First-principles data

With LAK, we obtain for C substituting for O in a TiN(001)/monoclinic HfO<sub>2</sub>(010)/TiN(001) stack carrying 3.7 extra O atoms per nm² (2.2 Å from the electrode's outer plane at interface 1, at a site bonded to 2 Hf + 1 Ti, 9.4×10¹³ per cm²) (remark: one site in one model; not checked against measurements) a ΔE<sub>form</sub> (Fermi level of the electrode, bulk graphite and O<sub>2</sub> molecule references) of 6.80 eV.